formula & case & method & remark & IR intensity gained per cell (single-line equivalent at equal height) [km/mol] \\
\hline
Si(100)-(2×1), with one H on each dimer atom & gain peak (mostly the antisymmetric C-H stretch of CH3 bonded to N) in the infrared difference spectrum (after less before, reacting groups only, field normal to the surface, 20 cm-1 line width) of the step Si-H* + Hf(NEtMe)4 → Si-Hf(NEtMe)3* + HNEtMe, 1.2 nm² cell & r2SCAN+rVV10 & not checked against measurements; this method's intensities are noisy on Si and Ge, and weak ones by twofold or more; the product may have lower forms & 43 \\
amorphous SiO$_2$ slab bearing 4.1 OH per square nanometer of surface & gain peak (mostly the rock of CH3 bonded to N) in the infrared difference spectrum (after less before, reacting groups only, field normal to the surface, 20 cm-1 line width) of the step O-H* + Hf(NEtMe)4 → O-Hf(NEtMe)3* + HNEtMe, cell area 1.5 nm² & r2SCAN+rVV10 & not checked against measurements; one small patch, and a learned potential made the glass; the product may have lower forms & 26 \\